Ga single atom + 2 V_Se2 (adjacent columns) in free-standing 1H-MoSe2 monolayer / HSE06+rVV10 on r2SCAN+rVV10 geometries (remark: the same calculation in r2SCAN+rVV10 missed its lab check) / binding energy (at its deepest site, against the free atom, positive if bound) 3.61 eV / energy relative to the free atom (at the transition state for passing through) -3.53 eV / energy relative to an adatom on the pristine sheet (at its deepest site) -2.27 eV / energy relative to an adatom on the pristine sheet (at the transition state for passing through) -2.18 eV
InGaZnO4 [P2/m], W on In's site, with its cations ordered, in its lowest form at each charge / DD-r2SCAN (remark: not checked against measurements) / transition level above valence band (+2/+1) 3.02 eV / pressure coefficient of the transition level's height above the valence band (+2/+1) -18 meV/GPa / pressure coefficient of the transition level's depth below the conduction band (+2/+1) 41 meV/GPa
free-standing pentagonal PdSe2 ML with Pd on one Se site / rev-vdW-DF2 / most stable charge with Fermi level in mid gap 0.00 e
aqueous conversion of [MoF3(OH)(H2O)2] (distorted octahedral, triplet) to [MoF3(OH)(H2O)] (trigonal bipyramidal, triplet), reaction balanced with liquid water / r2SCAN-D4/SMD//B3LYP-D4 with no outer waters (remark: not checked against measurements) / standard Gibbs energy change at 25 °C 25.2 kJ/mol
OH-terminated amorphous SiO2 (4.1 OH nm⁻²), band of the O-H stretch of weakly hydrogen-bonded OH bonded to Si (one mode per cell) at the reacting site after the step O-H* + SiMe3Cl → O-SiMe3* + HCl, cell covering 1.5 square nanometres / GGA-PBEsol (remark: such values missed their lab check in r2SCAN+rVV10; one small patch, and a learned potential made the glass; the product may have lower forms) / harmonic wavenumber 3579 cm-1
Sb-substituted 4H-SiC (P63mc, dopant concentration 7.6×10²⁰ cm⁻³, 1.56% of Si positions), neutral dopants periodically arranged on hexagonal sites (4 C neighbors, symmetry 3m), undoped lattice constants from r2SCAN, SOC omitted / LAK on r2SCAN geometries (remark: the same calculation in HSE06 missed its lab check; another form is close in energy, and other methods may prefer it) / calculated change in the band gap (undoped host with as many electrons in jellium) -0.019 eV / optical effective mass (undoped host with as many electrons in jellium) 0.432 m_e / unscreened plasma energy (undoped host with as many electrons in jellium) 1.55 eV
the gas-phase dissociative ionization e⁻ + ZnMe(OSiH3) → ZnMe + SiH3O⁺ (rearranged) + 2 e⁻ / B2GP-PLYP-D3(BJ)//ωB97X-D3(BJ) (remark: not checked against measurements) / thermochemical threshold energy at 0 K 10.86 eV
gas-phase reaction Ru(PhEt)(C4H6) → Ru(PhEt) + butadiene, C4H6: butadiene, PhEt: ethylbenzene / a collision-limit estimate on ωB97M-V//PBE0-D3(BJ) (remark: not checked against measurements; unsure, as CCSD(T) disagrees) / log10 of an upper bound on the high-pressure rate constant in s⁻¹ (200 °C) -16.3 / log10 of an upper bound on the high-pressure rate constant in s⁻¹ (300 °C) -9.8 / log10 of an upper bound on the high-pressure rate constant in s⁻¹ (400 °C) -5.2
a-Si3N4 with 4.3 NH2/nm² and 4.3 NH/nm², dimethylbis(methylcyclopentadienyl)hafnium adsorbed on a full inhibitor layer of acetylacetone (enol) (bound by Hacac + NH2* → C5H7O2* + NH3; 3.4 per nm²), less one molecule per cell,, cell footprint 1.16 nm² / transition-state theory on r2SCAN+rVV10 (remark: not checked against measurements; one patch of a glass that a learned potential made; the slab has a lower form; with estimated vibrations) / Arrhenius activation energy of molecular desorption (250 °C) 0.79 eV / log10 of the prefactor of molecular desorption in s⁻¹ (250 °C) 18.4 / log10 of the rate constant of molecular desorption in s⁻¹ (150 °C) 8.9 / log10 of the rate constant of molecular desorption in s⁻¹ (250 °C) 10.7 / log10 of the rate constant of molecular desorption in s⁻¹ (350 °C) 12.0
Si32C16O48H32 model of organosilicate glass (SiCOH) in which one bridge in four is CH2, reaction Si-O + NH3 → Si-NH2 + H-O of one molecule with one Si-O bond, in the reactant complex for cleavage of one typical Si–O bond (length 1.62 Å, Si–O–Si angle 136°, Si center bound to 4 O, departing O to 2 Si) / r2SCAN+rVV10 (remark: the glass is a bond-switching model) / Bader charge of the attacked Si 3.26 e / Bader charge of the leaving O -1.64 e / Bader charge of the molecule's N -1.24 e / Bader charge of the transferred H 0.42 e
polar Pca2₁ phase of HfO2 with 3.12 cat.% Sc and F on 1.56% of anion sites, σ = 0, Hf31ScO63F SQS (one configuration), homogeneous P reversal through P4_2/nmc / HSE06 on r2SCAN+rVV10 geometries / calculated band gap (at the transition state) 6.39 eV
amorphous In-Zn-O with In:Zn = 1:1, O atom (bonded to 1 In and 3 Zn at 1.92 to 2.16 Å), defect-free, melt-quenched sample 1 / r2SCAN with semicore states (remark: such values missed their lab check; a learned potential made the glass) / quadrupole coupling C_Q of ¹⁷O 2.36 MHz
a Si dangling bond (backed by three Si) near the interface of SiO2 on Si0.75Ge0.25(001) strained to Si, 0.8 Å into the Si0.75Ge0.25 from interface 2, total charge 0, reaction: Si• + H2O → Si-OH + H / HSE (remark: one path at one site in one model; the bonds that change differ from those named; the released atom ends up bonded, not free; the reactants have a lower arrangement; not checked against measurements) / energy of the initial state relative to the neutral dangling bond alone and H2O in the gas 0.07 eV
H-covered Si0.5Ge0.5(100) surface (2×1, 1 H on each dimer atom), etch step (*Ge)(*GeH)(*Si)Si(OH) + H2O(g) → (*Ge)(*Si)Si(OH)2 + *GeH2 (H2O breaking the Si-Ge dimer bond), Si site, nearest neighbors before the step: O 1.66 Å, Si 2.36 Å, Ge 2.40 Å, Ge 2.46 Å, bond broken: 2.46 Å, cell area: 1.22 nm² / HSE06-D3(BJ)//r2SCAN+rVV10 (remark: its k-points omit Γ, so the gap may be too wide; one random arrangement of the alloy) / calculated gap of the thin slab with its surface states (before the step) 2.02 eV / highest occupied level of the slab (before the step, relative to vacuum) -5.13 eV / lowest unoccupied level of the slab (before the step, relative to vacuum) -3.11 eV / calculated gap of the thin slab with its surface states (at the transition state) 2.01 eV / calculated gap of the thin slab with its surface states (with the products adsorbed) 2.11 eV
aqueous cleavage of the Si-N bond of Si(SiH3)2(NH2)-NHSiH3 (a cluster model of silicon-rich nitride) by acid hydrolysis with H3O⁺, extra explicit waters: 3, etchant: 1 M, mechanism: associative / LC-ωPBE-D3(BJ)/SMD//B3LYP-D4 (remark: this method missed its lab check; the change with temperature is unreliable; ωB97M-V's Si-N barriers are far below those from measured etch rates) / log10 of the Eyring rate per bond in s⁻¹ (80 °C, 1 mol/L of etchant) 8.3 / log10 of the Eyring rate per bond in s⁻¹ (160 °C, 1 mol/L of etchant) 7.1
gaseous MnOF2, name: difluorooxomanganese / CCSD(T)//ωB97X-D3(BJ) (remark: not checked against measurements; spin-contaminated) / vertical ionization energy 11.54 eV / adiabatic ionization energy 11.33 eV / vertical electron affinity 2.06 eV / adiabatic electron affinity 2.93 eV
a free-standing (112) film of 8 cation layers cut from tetragonal (P42/nmc) Hf0.5Zr0.5O2, indexed on a 3.6 × 3.6 × 5.2 Å cell, Hf and Zr in alternate planes, with 3 × (O added as a peroxide) on each face per 37 Å² cell / one-shot HSE06 on r2SCAN+rVV10 orbitals and geometries (remark: not checked against measurements; it may have no barrier to the lower form; only metastable; the k-mesh can miss a band edge) / ionisation energy (face with the higher vacuum level) 8.19 eV / ionisation energy (face with the lower vacuum level) 7.94 eV / electron affinity (face with the higher vacuum level) 3.78 eV / electron affinity (face with the lower vacuum level) 3.54 eV / calculated band gap (counting any surface states) 4.41 eV
gaseous YO(OH), name: hydroxooxoyttrium / ωB97M-V//ωB97X-D3(BJ) (remark: not checked against measurements) / vertical ionization energy 8.59 eV / adiabatic ionization energy 7.98 eV / vertical electron affinity 0.84 eV / adiabatic electron affinity 0.92 eV / anion vertical detachment energy 0.99 eV
wurtzite AlN with Lu on 33.3% of the cation sites, stress-free, one quasi-random Al32Lu16N48 cell / GGA-PBEsol / longitudinal sound speed along c at open circuit 6.40 km/s
gaseous TiMe2 / ωB97M-V//PBE0-D3(BJ) / energy of the broken-symmetry singlet relative to the triplet 30.5 kJ/mol
Pd at the Σ9 (221)[1-10] symmetric tilt grain boundary in fcc Cu, one solute atom per 0.77 nm² / RPBE (remark: only its sign in r2SCAN was checked against measurements) / Rice-Wang change in the work of separation per solute atom (negative if embrittling) (solute left where the cleavage finds it) 0.00 eV
SiCl adsorbed on Ni/Si-terminated NiSi(111), 1.16 nm² of surface per periodic cell / rev-vdW-DF2 (remark: not checked against measurements; at best metastable in rev-vdW-DF2) / mean formation energy per adsorbate (10.4 per nm², against SiH4(g), HCl(g) and H2(g)) -0.93 eV
H2 on Al-precovered (7.4 nm⁻²), Al-terminated RuAl(100), 1.07 nm² of surface per periodic cell / RPBE//rev-vdW-DF2 (remark: the same calculation in rev-vdW-DF2 missed its lab check on clean surfaces; a stray imaginary mode, so a lower structure may lie near) / adsorption energy (negative if bound) 0.02 eV / change in adsorption energy from the clean surface (positive if weaker) 0.01 eV
the reaction Al(CH3)3I* → Al(CH3)2I* + CH3* on Al-terminated Al3Ti(110) / harmonic transition-state theory on r2SCAN+rVV10//rev-vdW-DF2 (remark: the same calculation in rev-vdW-DF2 missed its lab check on barriers; only an estimate, as no saddle converged) / log10 of the forward rate constant in s⁻¹ (200 °C) 8.6 / log10 of the forward rate constant in s⁻¹ (300 °C) 9.4 / log10 of the forward rate constant in s⁻¹ (400 °C) 10.0